DFT results

Formula	Space group	Theory	Depth of the self-trapped hole's level [eV]	Hole self-trapping energy [eV]
aluminum phosphate	C2/c	r2SCAN	2.34	0.91